Relaxed structures from a DFT study of interstitial Zn at the P core of the Lomer edge dislocation in GaP (F-43m)

They can include metastable forms and reference structures, such as a clean host or a free molecule. Learned potentials proposed many of the starting structures, and made any amorphous part.

The defect in the dipole's cell (Ga280P280Zn, charge -3, net moment 1 μB), relaxed in r2SCAN:
561
Lattice="19.1433 -19.3605 -1.9294 19.1434 19.3605 1.9258 0 0 15.4207" pbc="T T T"
Ga 19.208 -17.284 -0.023
P 21.216 -15.91 -0.012
P 17.455 -15.789 -0.047
Ga 19.672 -11.755 -0.014
Ga 23.495 -11.811 -0.008
Ga 15.907 -11.678 -0.017
Ga 12.14 -11.527 -0.014
P 25.484 -10.476 -0.004
P 21.602 -10.382 -0.008
P 10.202 -10.27 -0.011
P 14.07 -10.273 -0.013
P 17.817 -10.341 -0.012
Ga 8.291 -6.425 -0.009
Ga 12.114 -6.424 -0.009
Ga 15.868 -6.317 -0.009
Ga 19.593 -6.223 -0.005
Ga 23.464 -6.206 0.003
Ga 27.421 -6.113 0.021
Ga 31.275 -6.102 0.017
P 10.203 -5.169 -0.008
P 6.457 -5.032 -0.008
P 13.949 -5.032 -0.008
P 17.65 -4.846 -0.006
P 21.465 -4.831 0
P 25.358 -4.779 0.014
P 33.337 -4.762 -0.001
Ga 8.996 -1.196 -0.007
Ga 11.416 -1.195 -0.007
Ga 5.331 -0.792 -0.007
Ga 15.083 -0.792 -0.006
Ga 1.481 -0.707 -0.01
Ga 18.938 -0.713 -0.005
Ga 22.828 -0.671 0.003
Ga 35.883 -0.655 -0.014
Ga 26.756 -0.6 0.033
Ga 31.989 -0.588 -0.002
P 29.352 -4.644 0.099
Ga 34.651 2.226 1.828
P 18.868 -18.621 1.911
Ga 17.621 -14.471 1.907
Ga 21.414 -14.546 1.917
P 23.416 -13.203 1.922
P 19.573 -13.114 1.915
P 15.839 -12.997 1.912
Ga 10.201 -8.981 1.917
Ga 14.061 -8.982 1.915
Ga 17.818 -9.003 1.916
Ga 21.6 -8.995 1.92
Ga 25.478 -9.043 1.919
Ga 29.34 -9.023 1.932
P 8.269 -7.716 1.918
P 12.134 -7.716 1.917
P 15.937 -7.635 1.917
P 19.68 -7.598 1.92
P 23.522 -7.622 1.923
P 27.384 -7.6 1.922
Ga 10.205 -3.889 1.92
Ga 6.579 -3.724 1.919
Ga 13.832 -3.723 1.919
Ga 17.452 -3.486 1.922
Ga 21.266 -3.452 1.928
Ga 25.204 -3.362 1.94
Ga 33.501 -3.328 1.916
P 8.452 -2.435 1.92
P 11.959 -2.436 1.92
P 4.931 -2.13 1.922
P 15.484 -2.13 1.922
P 19.262 -2.064 1.924
P 23.109 -2.033 1.932
P 35.609 -2.016 1.918
P 27.092 -1.933 1.943
P 31.661 -1.855 1.941
Ga 7.875 1.833 1.922
Ga 12.548 1.833 1.923
Ga 3.913 2.02 1.918
Ga 16.516 2.017 1.922
Ga 20.373 2.064 1.922
Ga 24.146 2.119 1.929
Ga 27.706 2.532 1.927
Ga 31.009 2.546 1.927
P 10.211 2.985 1.925
P 6.01 3.332 1.924
P 14.414 3.332 1.924
P 18.358 3.445 1.922
P 22.171 3.505 1.92
P 25.76 3.748 1.917
P 32.954 3.766 1.899
P 29.352 4.095 1.915
Ga 8.273 7.418 1.928
Ga 12.14 7.422 1.928
Ga 16.052 7.56 1.925
Ga 19.886 7.595 1.921
Ga 23.645 7.675 1.919
Ga 27.409 7.83 1.916
P 10.205 8.88 1.933
P 14.06 8.905 1.93
P 17.954 8.978 1.92
P 21.735 9.016 1.919
P 25.479 9.085 1.917
Ga 23.682 13.043 1.917
Ga 19.956 13.139 1.917
Ga 16.085 13.167 1.921
P 18.088 14.536 1.919
P 21.901 14.516 1.918
Zn 29.269 -3.215 2.098
Ga 32.338 -0.387 3.704
Ga 19.207 -17.283 3.847
P 21.215 -15.908 3.847
P 17.435 -15.81 3.843
Ga 19.67 -11.757 3.846
Ga 15.906 -11.679 3.842
Ga 12.141 -11.528 3.842
P 21.599 -10.382 3.849
P 10.202 -10.27 3.845
P 14.07 -10.272 3.844
P 17.816 -10.341 3.845
Ga 8.29 -6.426 3.846
Ga 12.111 -6.426 3.845
Ga 15.859 -6.32 3.845
Ga 19.576 -6.228 3.847
Ga 23.437 -6.214 3.849
P 10.201 -5.169 3.847
P 6.458 -5.033 3.847
P 13.943 -5.033 3.847
P 17.637 -4.846 3.849
P 33.334 -4.768 3.833
Ga 9 -1.197 3.848
Ga 11.417 -1.196 3.848
Ga 5.35 -0.791 3.848
Ga 15.074 -0.79 3.849
Ga 1.524 -0.703 3.842
Ga 18.919 -0.709 3.848
Ga 35.979 -0.646 3.829
P 3.562 0.677 3.848
P 16.872 0.672 3.85
P 34.313 0.972 3.768
P 28.24 1.24 3.842
P 30.518 1.234 3.839
Ga 21.958 4.856 3.849
Ga 25.66 5.064 3.846
Ga 33.048 5.076 3.832
Ga 29.351 5.336 3.842
P 20.001 6.228 3.848
P 23.722 6.352 3.847
P 27.418 6.552 3.844
P 31.282 6.554 3.84
Ga 17.943 10.369 3.847
Ga 21.728 10.357 3.845
Ga 25.486 10.377 3.844
P 23.609 11.725 3.844
P 16.018 11.751 3.845
P 19.865 11.765 3.844
Ga 18.296 15.915 3.847
Ga 22.105 15.875 3.845
P 20.301 17.303 3.845
Ga 23.495 -11.809 3.851
P 25.482 -10.474 3.853
Ga 27.358 -6.174 3.862
Ga 31.238 -6.118 3.886
P 21.439 -4.834 3.853
P 25.313 -4.786 3.862
P 29.254 -4.771 3.94
Ga 22.797 -0.662 3.852
Ga 26.729 -0.633 3.875
P 7.444 0.517 3.851
P 12.977 0.516 3.851
P 20.737 0.722 3.85
P 24.614 0.802 3.856
Ga 10.209 4.456 3.853
Ga 6.164 4.718 3.852
Ga 14.254 4.718 3.852
Ga 18.15 4.811 3.85
P 8.253 5.969 3.855
P 12.163 5.971 3.855
P 16.143 6.16 3.852
Ga 14.051 10.347 3.858
P 12.131 11.799 3.87
Ga 29.871 -1.703 4.548
P 32.068 -1.633 5.644
Ga 33.62 -3.354 5.731
Ga 31.008 2.536 5.747
P 18.824 -18.63 5.771
Ga 17.618 -14.474 5.777
Ga 21.41 -14.546 5.778
P 23.413 -13.203 5.78
P 19.569 -13.115 5.776
P 15.835 -13 5.77
Ga 25.466 -9.053 5.789
Ga 10.2 -8.98 5.772
Ga 14.059 -8.981 5.772
Ga 17.816 -9.003 5.774
Ga 21.596 -8.995 5.778
Ga 29.331 -9.039 5.791
P 8.268 -7.716 5.774
P 12.132 -7.715 5.773
P 15.935 -7.634 5.774
P 19.676 -7.596 5.777
P 23.517 -7.621 5.782
P 27.371 -7.615 5.796
Ga 10.202 -3.89 5.775
Ga 6.584 -3.725 5.776
Ga 13.821 -3.725 5.776
Ga 17.421 -3.488 5.777
Ga 21.19 -3.459 5.779
Ga 25.018 -3.392 5.789
P 8.453 -2.434 5.776
P 11.952 -2.435 5.777
P 4.941 -2.128 5.776
P 15.464 -2.128 5.777
P 19.216 -2.06 5.779
P 22.999 -2.03 5.784
P 26.849 -1.985 5.817
P 35.679 -2.014 5.757
Ga 7.874 1.835 5.78
Ga 12.546 1.834 5.78
Ga 3.912 2.021 5.779
Ga 16.513 2.018 5.779
Ga 20.371 2.065 5.779
Ga 24.143 2.122 5.776
Ga 34.622 2.193 5.774
Ga 27.712 2.528 5.758
P 10.209 2.987 5.782
P 6.009 3.334 5.78
P 14.412 3.333 5.78
P 18.356 3.446 5.78
P 22.169 3.506 5.78
P 25.764 3.744 5.774
P 32.949 3.759 5.761
P 29.357 4.091 5.767
Ga 8.269 7.418 5.784
Ga 12.138 7.422 5.784
Ga 16.053 7.558 5.779
Ga 19.886 7.594 5.776
Ga 23.645 7.675 5.774
Ga 27.408 7.831 5.771
P 10.2 8.877 5.786
P 14.061 8.9 5.781
P 17.953 8.977 5.775
P 21.735 9.017 5.774
P 25.479 9.086 5.773
Ga 23.684 13.041 5.772
Ga 19.96 13.136 5.771
Ga 16.081 13.164 5.769
P 18.095 14.534 5.773
P 21.905 14.515 5.773
Ga 29.026 -3.398 5.99
Ga 19.185 -17.291 7.702
P 21.2 -15.913 7.703
P 17.407 -15.825 7.702
Ga 19.669 -11.755 7.703
Ga 23.49 -11.812 7.712
Ga 15.903 -11.678 7.697
Ga 12.138 -11.526 7.697
P 25.477 -10.478 7.721
P 21.598 -10.381 7.707
P 10.2 -10.268 7.7
P 14.067 -10.271 7.699
P 17.814 -10.341 7.701
Ga 8.289 -6.426 7.703
Ga 12.11 -6.425 7.702
Ga 15.859 -6.319 7.703
Ga 19.575 -6.228 7.707
Ga 23.427 -6.225 7.719
Ga 31.289 -6.159 7.705
P 10.199 -5.169 7.703
P 6.456 -5.032 7.703
P 13.942 -5.032 7.704
P 17.637 -4.845 7.704
P 21.439 -4.834 7.707
P 25.306 -4.8 7.716
P 33.325 -4.756 7.67
Ga 8.995 -1.196 7.705
Ga 11.413 -1.195 7.706
Ga 5.336 -0.79 7.706
Ga 15.073 -0.79 7.707
Ga 1.494 -0.705 7.704
Ga 18.919 -0.71 7.71
Ga 22.791 -0.668 7.713
Ga 35.908 -0.656 7.693
Ga 26.687 -0.607 7.705
Ga 32.066 -0.514 7.679
P 7.435 0.516 7.707
P 12.975 0.515 7.707
P 3.543 0.674 7.705
P 16.871 0.671 7.708
P 20.736 0.721 7.711
P 24.6 0.804 7.716
P 34.15 0.869 7.701
P 28.229 1.231 7.681
P 30.48 1.264 7.681
Ga 10.207 4.456 7.711
Ga 6.161 4.718 7.71
Ga 14.253 4.718 7.709
Ga 18.148 4.812 7.708
Ga 21.954 4.859 7.706
Ga 25.658 5.065 7.699
Ga 33.04 5.074 7.692
Ga 29.349 5.333 7.693
P 8.25 5.969 7.713
P 12.162 5.971 7.711
P 16.142 6.161 7.708
P 19.998 6.231 7.705
P 23.72 6.352 7.702
P 27.417 6.551 7.699
P 31.278 6.555 7.696
Ga 14.062 10.33 7.713
Ga 17.943 10.37 7.702
Ga 21.727 10.357 7.702
Ga 25.485 10.378 7.701
P 23.609 11.726 7.701
P 12.136 11.764 7.716
P 16.016 11.75 7.699
P 19.865 11.766 7.701
Ga 18.346 15.915 7.695
Ga 22.123 15.873 7.701
P 20.332 17.308 7.697
Ga 27.308 -6.223 7.753
P 29.25 -4.846 7.824
P 18.793 -18.64 9.624
Ga 17.612 -14.477 9.624
Ga 21.404 -14.549 9.632
P 23.409 -13.207 9.638
P 19.564 -13.116 9.628
P 15.832 -12.999 9.623
Ga 10.199 -8.979 9.628
Ga 14.058 -8.979 9.627
Ga 17.815 -9.002 9.629
Ga 21.596 -8.996 9.637
Ga 29.338 -9.04 9.647
P 8.267 -7.715 9.63
P 12.131 -7.714 9.629
P 15.935 -7.633 9.63
P 19.678 -7.597 9.635
P 23.518 -7.626 9.647
Ga 10.202 -3.888 9.631
Ga 6.572 -3.722 9.631
Ga 13.832 -3.722 9.631
Ga 17.456 -3.485 9.632
Ga 21.275 -3.455 9.633
Ga 25.214 -3.387 9.636
Ga 33.453 -3.363 9.606
Ga 29.322 -3.277 9.636
P 8.447 -2.435 9.632
P 11.957 -2.435 9.633
P 4.919 -2.131 9.631
P 15.485 -2.131 9.633
P 19.269 -2.064 9.634
P 23.126 -2.038 9.636
P 35.556 -2.027 9.615
P 27.125 -1.938 9.636
P 31.546 -1.915 9.562
Ga 7.867 1.833 9.636
Ga 12.546 1.834 9.636
Ga 3.899 2.019 9.635
Ga 16.514 2.017 9.636
Ga 20.373 2.063 9.639
Ga 24.14 2.122 9.644
Ga 34.586 2.158 9.634
Ga 27.702 2.52 9.608
Ga 30.998 2.537 9.612
P 10.207 2.985 9.638
P 6.001 3.332 9.636
P 14.413 3.332 9.636
P 18.358 3.445 9.637
P 22.167 3.508 9.636
P 25.761 3.744 9.625
P 32.941 3.757 9.619
P 29.344 4.087 9.619
Ga 8.265 7.414 9.644
Ga 12.139 7.418 9.642
Ga 16.054 7.556 9.638
Ga 19.886 7.595 9.632
Ga 23.645 7.675 9.629
Ga 27.409 7.83 9.626
P 10.2 8.872 9.647
P 14.062 8.897 9.643
P 17.953 8.978 9.631
P 21.735 9.017 9.63
P 25.479 9.085 9.628
Ga 23.681 13.042 9.63
Ga 19.956 13.137 9.629
Ga 16.079 13.167 9.621
P 18.089 14.536 9.621
P 21.901 14.516 9.628
Ga 25.462 -9.063 9.664
P 27.37 -7.627 9.683
Ga 19.179 -17.292 11.549
P 17.401 -15.828 11.542
Ga 15.902 -11.676 11.55
P 33.331 -4.764 11.547
Ga 35.86 -0.663 11.547
Ga 31.923 -0.611 11.521
P 34.068 0.819 11.54
P 30.471 1.267 11.545
Ga 33.036 5.077 11.546
Ga 29.346 5.328 11.549
P 31.273 6.554 11.549
Ga 18.263 15.914 11.55
P 21.196 -15.917 11.555
Ga 19.673 -11.75 11.551
Ga 23.491 -11.815 11.57
Ga 12.136 -11.526 11.55
P 25.48 -10.483 11.585
P 21.602 -10.38 11.562
P 10.199 -10.268 11.555
P 14.066 -10.271 11.553
P 17.815 -10.34 11.555
Ga 8.289 -6.424 11.558
Ga 12.113 -6.424 11.557
Ga 15.867 -6.316 11.558
Ga 19.591 -6.223 11.561
Ga 23.456 -6.209 11.568
Ga 27.381 -6.147 11.586
Ga 31.302 -6.131 11.575
P 10.201 -5.168 11.558
P 6.455 -5.032 11.558
P 13.948 -5.031 11.558
P 17.65 -4.845 11.56
P 21.464 -4.831 11.563
P 25.353 -4.779 11.573
P 29.338 -4.681 11.598
Ga 8.993 -1.195 11.559
Ga 11.414 -1.194 11.56
Ga 5.324 -0.792 11.559
Ga 15.084 -0.791 11.561
Ga 1.468 -0.709 11.556
Ga 18.94 -0.713 11.563
Ga 22.833 -0.673 11.566
Ga 26.769 -0.612 11.572
P 7.428 0.513 11.561
P 12.981 0.513 11.562
P 3.527 0.669 11.56
P 16.884 0.669 11.562
P 20.761 0.714 11.564
P 24.637 0.799 11.568
P 28.232 1.262 11.55
Ga 10.207 4.454 11.567
Ga 6.158 4.716 11.566
Ga 14.255 4.717 11.565
Ga 18.15 4.81 11.564
Ga 21.956 4.859 11.563
Ga 25.661 5.063 11.554
P 8.249 5.966 11.57
P 12.163 5.969 11.568
P 16.144 6.159 11.566
P 20 6.23 11.56
P 23.723 6.351 11.556
P 27.417 6.55 11.553
Ga 14.061 10.334 11.571
Ga 17.942 10.371 11.557
Ga 21.726 10.358 11.557
Ga 25.484 10.378 11.556
P 23.608 11.726 11.557
P 12.137 11.782 11.577
P 16.015 11.756 11.554
P 19.863 11.767 11.557
Ga 22.088 15.877 11.555
P 20.276 17.301 11.553
P 18.81 -18.634 13.478
Ga 21.409 -14.55 13.48
Ga 17.63 -14.458 13.451
P 23.411 -13.211 13.49
P 19.577 -13.107 13.473
P 15.837 -12.997 13.474
Ga 10.201 -8.98 13.483
Ga 14.062 -8.98 13.481
Ga 17.822 -9 13.483
Ga 21.607 -8.991 13.489
Ga 25.489 -9.029 13.501
Ga 29.349 -9.026 13.5
P 8.268 -7.715 13.485
P 12.134 -7.714 13.484
P 15.94 -7.633 13.484
P 19.686 -7.594 13.487
P 23.532 -7.614 13.496
P 27.409 -7.575 13.516
Ga 10.203 -3.888 13.486
Ga 6.572 -3.722 13.486
Ga 13.835 -3.721 13.486
Ga 17.463 -3.485 13.488
Ga 21.289 -3.453 13.493
Ga 25.238 -3.38 13.508
Ga 33.453 -3.369 13.485
P 8.448 -2.435 13.486
P 11.959 -2.435 13.486
P 4.918 -2.131 13.487
P 15.49 -2.132 13.488
P 19.279 -2.066 13.489
P 23.143 -2.037 13.496
P 35.552 -2.025 13.48
P 27.154 -1.937 13.513
P 31.541 -1.923 13.479
Ga 7.866 1.831 13.489
Ga 12.55 1.832 13.49
Ga 3.896 2.017 13.486
Ga 16.519 2.015 13.489
Ga 20.381 2.06 13.49
Ga 24.147 2.12 13.491
Ga 34.574 2.144 13.454
Ga 27.703 2.531 13.487
Ga 31.007 2.535 13.482
P 10.208 2.982 13.492
P 6 3.329 13.49
P 14.416 3.33 13.491
P 18.363 3.442 13.49
P 22.172 3.508 13.49
P 25.761 3.749 13.485
P 32.945 3.76 13.471
P 29.352 4.088 13.479
Ga 8.271 7.414 13.499
Ga 12.141 7.418 13.497
Ga 16.054 7.558 13.492
Ga 19.885 7.596 13.487
Ga 23.645 7.675 13.484
Ga 27.408 7.83 13.481
P 10.205 8.876 13.504
P 14.062 8.901 13.498
P 17.953 8.979 13.486
P 21.735 9.017 13.484
P 25.478 9.085 13.483
Ga 23.679 13.044 13.484
Ga 19.952 13.141 13.484
Ga 16.085 13.163 13.482
P 18.081 14.537 13.481
P 21.896 14.517 13.483
Ga 29.35 -3.285 13.56
P 7.433 0.514 15.416
P 12.982 0.513 15.417
P 3.535 0.671 15.414
P 16.883 0.668 15.416
P 20.757 0.716 15.418
P 24.633 0.801 15.416
P 34.105 0.845 15.379
P 28.242 1.261 15.416
P 30.486 1.268 15.413
Ga 10.21 4.453 15.419
Ga 6.163 4.715 15.417
Ga 14.255 4.717 15.418
Ga 18.149 4.811 15.416
Ga 21.953 4.859 15.416
Ga 25.656 5.067 15.412
Ga 33.04 5.081 15.396
Ga 29.347 5.333 15.406
P 8.254 5.966 15.423
P 12.164 5.969 15.422
P 16.143 6.16 15.419
P 19.998 6.231 15.414
P 23.719 6.354 15.412
P 27.416 6.551 15.408
P 31.275 6.558 15.403
Ga 14.06 10.342 15.424
Ga 17.943 10.371 15.413
Ga 21.727 10.357 15.412
Ga 25.485 10.378 15.41
P 23.609 11.726 15.41
P 12.14 11.796 15.438
P 16.018 11.755 15.413
P 19.864 11.767 15.411
Ga 18.26 15.915 15.411
Ga 22.087 15.877 15.411
P 20.274 17.299 15.41
